1. tetragonal VMoTaO6(100) surface (space group P-42_1m), 7.1 Å thin film: hybrid DFT (HSE06) conduction band minimum below the vacuum level 4.93 eV
2. tetragonal YScIn2N4(110) surface (space group P4mm), 4.7 Å thin film: HSE12s conduction band minimum below the vacuum level 2.64 eV
3. tetragonal Al2GeSe(110) surface (space group I-42d), 4.1 Å thin film: DFT-LDA conduction band minimum below the vacuum level 4.07 eV
4. 1T-HfS2 (space group P-3m1), sheet, 2 layers: DFT-LDA conduction band minimum below the vacuum level 5.44 eV
5. MgMoO4 (space group C2/c), sheet, 2 layers: MGGAC conduction band minimum below the vacuum level 4.87 eV
6. niobium trisulphide-I (space group P-1), free-standing 2D crystal, 1L nanosheet: HSE06+D3 conduction band minimum below the vacuum level 4.09 eV
7. NaCuF3 (space group Pnma), (001) surface, 10.7 Å film: r²SCAN+D4 conduction band minimum below the vacuum level 5.46 eV
8. trigonal Zn3S2Se(10-10) surface (space group P31m), 17.3 Å thin film: DFT-LDA conduction band minimum below the vacuum level 4.07 eV
9. Hg3ZnTe4 (space group I-42m), (100) surface, 12.8 Å film: DFT (PBEsol) conduction band minimum below the vacuum level 4.16 eV
10. monoclinic Sr2Sn3O8(110) surface (space group C2/m), 16.7 Å thin film: HISS conduction band minimum below the vacuum level 2.65 eV
11. HfSnO4 (space group P2/c), (001) surface, 10.5 Å film: DFT (r2SCAN) conduction band minimum below the vacuum level 4.04 eV
12. tetragonal Cs2TeCl4I2(101) surface (space group I4/mmm), 18.8 Å thin film: DFT-LDA conduction band minimum below the vacuum level 4.03 eV
13. CaTlI3, Cd-on-Tl substitution in a sheet, 1/6 substitution: HSE12 (remark: doubtful) conduction band minimum below the vacuum level 3.56 eV
14. antifluorite dirubidium oxide(110) surface, 19.0 Å thin film: TM conduction band minimum below the vacuum level 1.39 eV
15. tin(IV) sulfide (SnS2), free-standing 2D crystal: rSCAN conduction band minimum below the vacuum level 5.21 eV
16. ordered Mg0.2Cd0.8Se, thin film exposing the (010) face, slab thickness ca. 9 Å, Miller indices {110} in the underlying cubic lattice, S substitution at the outermost Se positions: DFT (PBEsol) conduction band minimum below the vacuum level 4.33 eV
17. Ni2P2O7 (space group C2/m), (110) surface, 14.9 Å film: DFT (r2SCAN) (remark: not the ground state) conduction band minimum below the vacuum level 4.98 eV
18. Ag2HgGeSe2Te2 (space group Fmm2), (110) surface, 6.1 Å film: hybrid DFT (HSE06) (remark: doubtful: the cells may differ in a second way, such as a distortion that only some of them made, so their differences needn't come from the stated change) conduction band minimum below the vacuum level 4.16 eV
19. Cu2ZrS3, neutral Cu-on-S antisite (next to 3 Cu and 1 Zr) in a sheet, 36-atom cell: DFT (r2SCAN) (remark: doubtful) conduction band minimum below the vacuum level 4.35 eV
20. Li2AgAsS4 (space group I-42m), (100) surface, 8.3 Å film: DFT (r2SCAN) conduction band minimum below the vacuum level 4.84 eV
21. Ge2SnF8, neutral F vacancy defect (site 1 of 3) in a sheet, 33-atom supercell: DFT (PBEsol) (remark: doubtful) conduction band minimum below the vacuum level 5.15 eV
22. rhombohedral scandium sesquitelluride (Sc2Te3) (space group R-3c), (0001) surface plane, 9.9 Å thin film: optPBE-vdW conduction band minimum below the vacuum level 4.80 eV
23. rhombohedral CoI3 (space group R-3), free-standing 2D crystal, 3-layer-thick film: DFT-LDA conduction band minimum below the vacuum level 4.92 eV
24. monoclinic lead zirconium oxide (PbZrO3) (space group P2_1/c), (010) surface plane, 11.1 Å thin film: DFT (r2SCAN) conduction band minimum below the vacuum level 1.94 eV
25. tetragonal Pb3SnSe4(100) surface (space group I4/mmm), 15.2 Å thin film: DFT (PBEsol) conduction band minimum below the vacuum level 3.91 eV
26. Mg2STe (space group R3m), (11-20) surface, 12.8 Å film: r²SCAN+D4+SOC conduction band minimum below the vacuum level 3.05 eV
27. trigonal Sr2CdO3(10-10) surface (space group P-3m1), 12.3 Å thin film: DFT (PBEsol) conduction band minimum below the vacuum level 2.50 eV
28. trigonal UV2O6(11-20) surface (space group P-31m), 9.9 Å thin film: DFT (r2SCAN) conduction band minimum below the vacuum level 4.59 eV
29. CaO3, (010) film, about 9 Å thick, with Se for the outermost O: DFT (PBEsol) conduction band minimum below the vacuum level 4.20 eV
30. monoclinic BiTeS(010) surface (space group C2/m), 4.3 Å thin film: hybrid DFT (HSE06) conduction band minimum below the vacuum level 4.04 eV
31. monoclinic YMoN3(010) surface (space group P2_1/m), 7.3 Å thin film: DFT-LDA conduction band minimum below the vacuum level 3.13 eV
32. monoclinic VPtSe4 (space group C2/m), free-standing 2D crystal, 2-layer-thick film: r²SCAN+D3(BJ) conduction band minimum below the vacuum level 5.00 eV